Within DFT-PBEsol, cubic columbium carbide (-3% biaxial strain in the (111) plane) is found to have a density of states within about 0.2 eV of the Fermi energy of 0.351 states/eV per atom, a ⟨v_F⟩ of 8.274 10⁵ m/s, an energy difference ΔE with respect to the unstrained lattice of 39.16 meV/atom and an avg. in-plane stress (+ = tension) of -19.84 GPa.
ErAgOS [I-4m2, No. 119] was studied in DFT-r2SCAN (remark: doubtful), where its density of states within about 0.2 eV of the Fermi energy equals 0.715 states/eV per atom and its spin polarization ratio near the Fermi energy equals -93.09 %.
Pb2HfTaO6 [P4/mmm] was studied in DFT-PBEsol, where its density of states within about 0.2 eV of the Fermi energy equals 0.358 states/eV per atom.
Within rSCAN, MgPd6Au [P4/mmm, No. 123] (+4.5% biaxial strain in the (110) plane) is found to have a density of states within about 0.2 eV of the Fermi energy of 0.944 states/eV per atom.
CoPt3Ni2 [C2/m, No. 12] was studied in DFT-PBEsol, where its density of states within about 0.2 eV of the Fermi energy equals 1.243 states/eV per atom, its spin polarization ratio near the Fermi energy equals -63.08 % and its highest spin magnetic moment among all atomic sites equals 1.922 μB.
A15 triniobium germanide was studied in r²SCAN+rVV10, where its density of states within about 0.2 eV of the Fermi energy equals 1.306 states/eV per atom.
Hf4AlSiC2 [Pm, No. 6] (at 20 GPa) was studied in AM05, where its density of states within about 0.2 eV of the Fermi energy equals 0.251 states/eV per atom.
Co3Au [Pm-3m, No. 221] was studied in vdW-DF-C09, where its density of states within about 0.2 eV of the Fermi energy equals 1.112 states/eV per atom, its ⟨v_F⟩ equals 3.312 10⁵ m/s, its spin polarization ratio near the Fermi energy equals -75.71 % and its highest spin magnetic moment among all atomic sites equals 1.640 μB.